Calculated properties

alpha-Al2O3 (R-3c), Zr on Al's site
functional: r2SCAN with HSE06 band edges
remark: less sure for a partly filled d or f shell; the host's gap may be too narrow; this method missed its lab check
(+/0) defect level above the top of the valence band: 6.26 eV
(+/0) defect level below the bottom of the conduction band: 1.85 eV
(0/−) defect level above the top of the valence band: 7.45 eV
(0/−) defect level below the bottom of the conduction band: 0.66 eV

an isolated pair of neutral S and Cu atoms, lowest electronic state found, spin-unrestricted
functional: scalar-relativistic r2SCAN
2M_S at R = 0.5 Å: 1
2M_S at R = 0.6 Å: 1
2M_S at R = 0.7 Å: 1
2M_S at R = 0.8 Å: 1
2M_S at R = 0.9 Å: 1
2M_S at R = 1 Å: 1

CoH(PF3)2* dissociation into CoH(PF3)* and PF3* on Co(0001)
functional: optB88-vdW//rev-vdW-DF2
remark: this method puts whole depositions too far uphill; a ligand is bound by another atom than usual
reaction energy relative to isolated adsorbed species, without coadsorbate interactions: -0.26 eV

free-standing (-111) slab of monoclinic (P21/c) ZrO2 with 6 cation layers, clean film with 2 Gd on the Zr sublattice and 1 O vacancy per cell (A = 44 Å²), Gd in the cation layer nearest the vacuum
functional: PBEsol on r2SCAN+rVV10 geometries
remark: not checked against measurements
solution energy relative to bixbyite Gd2O3 and monoclinic ZrO2: -0.353 eV per Gd
doping-induced shift of the dopant-side vacuum level relative to the far-side vacuum level: -1.05 eV

P21/c monoclinic phase of Hf0.5Zr0.5O2 with Al dopants on 12.5% of cation sites and W co-dopants on 6.25%, zero external stress, random alloy modelled by one Hf13Zr13Al4W2O64 SQS
functional: r2SCAN+rVV10
average effective coordination number of W: 5.5
mean bond distance of W to its bonded neighbours: 1.923 Å
average effective coordination number of O: 3.1
mean bond distance of O to its bonded neighbours: 2.073 Å

wurtzite ZnO with Mg on 16.7% of the cation sites, (0001) film at +1% biaxial strain, one quasi-random Zn40Mg8O48 cell, single domain
functional: r2SCAN meta-GGA
remark: not checked against measurements
piezoelectric coefficient e33: 1.48 C m⁻²
piezoelectric coefficient e31: -0.57 C m⁻²
piezoelectric coefficient e15: -0.44 C m⁻²
thin-film piezoelectric stress constant e31,f (clamped): -1.40 C m⁻²

HfO2 (#29), Mg incorporated on the Hf sublattice neighboring a vacancy on the O sublattice, minimum-energy configuration at every charge state
functional: DD-r2SCAN
remark: not checked against measurements
lowest principal elastic dipole moment at charge -2 and E_F = E_v (positive sign: defect expands the lattice): -4.9 eV
P_2 (principal elastic dipole components ordered P_1 ≤ P_2 ≤ P_3, positive = expansive), q = -2, E_F = E_VBM: -2.1 eV
largest principal value of the elastic dipole tensor in charge state -2 with the Fermi level at the VBM (positive for lattice expansion): 4.6 eV

amorphous InGaZnO4 of low density (5.24 g/cm³), H atom (neighbours Zn at 1.75 Å (which has 2 O), In at 1.78 Å (4 O); nearest O at 2.52 and 2.56 Å) at an O vacancy holding one H (charge -1; as H on metal; the missing O was bonded to 1 Ga and 2 Zn; nearest metals Zn at 1.3 Å, Zn at 1.6 Å, Ga at 1.7 Å, In at 3.1 Å and Zn at 3.5 Å)
functional: LAK on r2SCAN geometries
remark: such values missed their lab check, which had only other elements; a learned potential made the glass; metals trap two of the electrons, and in HSE06 such forms are almost never as stable as charge +1
²H QCC (C_Q): 0.063 MHz
electric field gradient asymmetry parameter: 0.40

1T-HfS2, interstitial As atom
functional: HSE06 hybrid DFT
remark: a lower state may be missing; this method missed its lab check
(+/−) defect level above the top of the valence band: 1.53 eV
(+/−) defect level below the bottom of the conduction band: 0.30 eV

two-atom system of uncharged Rh and Hg in free space, pair energy minus the sum of the isolated-atom energies, lowest state found
functional: scalar-relativistic PBE0
remark: not checked against measurements
interatomic potential energy U(r) at r = 1.5 Å: 33.68 eV
interatomic potential energy U(r) at r = 1.6 Å: 21.85 eV
interatomic potential energy U(r) at r = 1.8 Å: 8.743 eV
interatomic potential energy U(r) at r = 2 Å: 3.068 eV
interatomic potential energy U(r) at r = 2.2 Å: 0.609 eV
interatomic potential energy U(r) at r = 2.4 Å: -0.248 eV

RhAl (Pm-3m), (210) surface, outer planes as cut: Al/Rh/Al/Rh at depths of 0.0/0.7/1.3/2.0 Å
functional: r2SCAN+rVV10//rev-vdW-DF2
remark: not checked against measurements
vacuum work function: 4.24 eV

gas-phase ligand-exchange reaction ReCl5 + Si2H6 → ReHCl4 + SiH3SiH2Cl
functional: r2SCAN-D4//ωB97X-D3(BJ)
remark: not checked against measurements; strong spin-orbit coupling is left out
H(TS) − H(separated reactants) at 298 K on the triplet (S = 1) surface: 43.6 kJ/mol

rutile TiO2 supercell (8 formula units) with 1 Al and 1 Ta substituting for Ti atoms, most stable configuration found, (101)-oriented film pseudomorphic on SnO2, P1 symmetry
functional: DD-PBE0 on r2SCAN+rVV10 geometries
remark: not checked against measurements; for one orientation of the dopants
calculated E_g: 3.57 eV

Al-terminated Al3Ti(110) surface with one Al atom at 1.1 Å depth replaced by W
functional: rev-vdW-DF2
remark: this method missed its lab check on pure metals
W-for-Al substitution energy vs. solid tungsten and aluminum: 0.95 eV
E_segr from a like site at 4.0 Å depth to this site (negative if exothermic): -0.16 eV

rearranged form of amorphous SiO2 with F, one impact of a neutral 25 eV Ar atom, incident along the normal, aimed at a point 0.1 Å from the middle of the widest gap between the top atoms, on a line that passes 1.84 Å from F 0.5 Å below the top and 1.56 Å from O 1.2 Å below the top, slab at 0 K
functional: r2SCAN molecular dynamics
remark: the total energy wasn't well conserved; one trajectory, not a mean; a learned potential made the glass
largest recoil energy imparted to any one oxygen atom of the target: 5.77 eV
largest recoil energy imparted to any one silicon atom of the target: 1.84 eV
largest recoil energy imparted to any one fluorine atom of the target: 1.29 eV

one molecule of Cl2 on a freestanding graphene monolayer missing two fused six-membered rings (10 atoms), with one hydrogen atom on each of the 8 pore-edge atoms
functional: rev-vdW-DF2 on r2SCAN+rVV10 geometries
remark: r2SCAN+rVV10 missed its lab check on the few such cases measured; the molecule can also react with the sheet
physical adsorption energy (negative = energetically favorable): -0.410 eV

a bilayer of H-WSTe (Te-W-S from the bottom) on WSe2 in AbA CaC stacking, sites lettered from the bottom, anions in capitals, strained to a common lattice
functional: DFT-LDA
remark: not checked against measurements
energy relative to AbA BcB stacking: -9.82 meV per unit cell
interlayer spacing d (between the facing atomic planes): 3.252 Å
electrostatic potential step Δφ across the slab (vacuum above minus below): -1208.2 mV
interlayer shear phonon frequency with the layers treated as rigid: 17.0 cm-1
rigid-layer breathing mode frequency: 25.1 cm-1

F in place of one Ni atom in the top plane of the ferromagnetic Ni(111) surface, F relaxes off the site
functional: RPBE on rescaled rev-vdW-DF2 geometries
remark: the same calculation in rev-vdW-DF2 missed its lab check on pure metals
substitution energy with F referenced to HF(g) − ½ H2(g) and Ni to ferromagnetic bulk Ni: 0.68 eV
E_segr from a like site at 4.0 Å depth to this site (negative if exothermic): -2.59 eV

the reaction CH2CH* → CH2* + CH* on Ru(0001)
functional: RPBE//rev-vdW-DF2
remark: not checked against measurements
reaction energy relative to isolated adsorbed species, without coadsorbate interactions: -0.27 eV

H-decorated O vacancy near the interface of amorphous HfO2 on amorphous InGa3Zn2O8, at a depth of 1.0 Å in amorphous HfO2 from interface 1
functional: HISS
remark: one site in one model; includes a wider rearrangement of the stack; a lower structure may be missing; the passivant doesn't stay bonded at the defect; not checked against measurements
ΔE of the passivation reaction with H2 molecules as reference, E_F = midgap of a-InGa3Zn2O8 (ΔE < 0 exothermic): -1.79 eV

a-WO3 with 4.1 OH/nm² (W native oxide model), (ethylcyclopentadienyl)(pyrrolyl)ruthenium adsorbed, surface cell area 1.46 nm²
functional: optB88-vdW//r2SCAN+rVV10
remark: not checked against measurements; one patch of a glass that a learned potential made
molecular ΔE_ads (negative for binding): -1.62 eV

breakup of the free negative ion YCl2Br⁻ into YCl2⁻ and Br fragments
functional: ωB97M-V//ωB97X-D3(BJ)
remark: not checked against measurements
dissociation energy D_0: 4.53 eV

gaseous GeF4(thf), name: tetrafluoro(tetrahydrofuran)germanium
functional: ωB97M-V//ωB97X-D3(BJ)
germanium 4s content of the orbital containing the added electron in the fragmented negative ion: 38 %
fluorine 2p content of the orbital containing the added electron in the fragmented negative ion: 35 %
germanium 4p content of the orbital containing the added electron in the fragmented negative ion: 20 %
excess-electron orbital weight outside the occupied shells of the isolated atoms (dissociated anion): 5 %
r_rms of the excess-electron orbital (fragmented anion): 1.7 Å

BH2 adsorbed on Mo(110) precovered with 10.7 O per nm², 1.12 nm² cell
functional: RPBE//rev-vdW-DF2
remark: the same calculation in rev-vdW-DF2 missed its lab check on clean surfaces; the layer rearranges into a higher form than its reference, and a lower one may exist; the layer has a lower arrangement that the search missed
formation energy ΔE_f with respect to gaseous BH3 and H2: -1.43 eV
change in E_ads with respect to the pristine surface (positive = less strongly bound): 0.62 eV

an isolated pair of neutral N and Ni atoms, lowest electronic state found, relative to the separate atoms
functional: scalar-relativistic Hartree-Fock
remark: not checked against measurements
interatomic potential energy U(r) at r = 0.4 Å: 790.8 eV
interatomic potential energy U(r) at r = 0.45 Å: 560.3 eV
interatomic potential energy U(r) at r = 0.5 Å: 392.5 eV
interatomic potential energy U(r) at r = 0.6 Å: 200.0 eV
interatomic potential energy U(r) at r = 0.7 Å: 108.6 eV
interatomic potential energy U(r) at r = 0.8 Å: 62.87 eV

dangling bond on an N atom bonded to two Si, near Si3N4/polar-GaN interfaces, GaN(000-1)/a-Si3N4, N face, interface 2, distance 3.4 Å into a-Si3N4
functional: HSE06 hybrid DFT
remark: one site in one model; shallow levels aren't counted; the defect moves or rebonds away from this site
stable charge state at the VBM of GaN: 1 e
thermodynamically stable charge state at E_F = E_CBM in GaN: -1 e

a parallel bilayer of InSe sliding from AbbA BccB to AbbA CaaC stacking, at +1% biaxial strain, sites lettered from the bottom, anions in capitals
functional: HSE06-D3(BJ) on r2SCAN+rVV10 geometries
remark: not checked against measurements
change in the electrostatic potential jump, upper minus lower vacuum: -10.5 mV
out-of-plane 2D switchable polarisation (magnitude of ΔP_z/2): 0.047 pC/m

CH3Cl* → CH3* + Cl* on the Si-terminated tetragonal MoSi2(112) surface
functional: optB88-vdW//rev-vdW-DF2
remark: not checked against measurements
reaction energy relative to isolated adsorbed species, without coadsorbate interactions: -2.40 eV

B-O5Ta2, Ir incorporated on the Ta sublattice, dopant-favourable growth limit, (Δμ_Ir, Δμ_Ta) = (-0.66, -8.07) eV with respect to the elements
functional: r2SCAN with HSE06 band edges
remark: not checked against measurements
ΔE_f(q = -2) with the Fermi energy at the VBM: 6.74 eV
ΔE_f(q = -4) with the Fermi energy at the VBM: 16.86 eV
midgap formation energy: 1.60 eV

AsIn (#216), antiphase domain boundary on (110), translated parallel to the fault from the ideal position, 10×10²⁰ valence-band holes per cm³
functional: r2SCAN meta-GGA
dilatation normal to the fault plane: 0.018 Å

β-Si3N4 (P63/m), interstitial Si, charge +2, C1 symmetry, atom: the defect's Si, with 4 N as neighbours
functional: HSE06 at r2SCAN's lattice
Einstein frequency along the stiffest axis (all other atoms fixed): 319 cm-1

amorphous indium gallium oxide with an atomic In:Ga ratio of 3:1, In atom (bonded to 5 O; 3.51 Å from the defect) at interstitial H (charge -1; as H on metal; nearest metals In at 1.8 Å, In at 1.9 Å, Ga at 2.8 Å, Ga at 3.2 Å and In at 3.5 Å)
functional: LAK on r2SCAN geometries
remark: such values missed their lab check, which had only other elements; a learned potential made the glass; usually not the lowest form at this charge
¹¹⁵In nuclear quadrupole coupling constant (C_Q): -290 MHz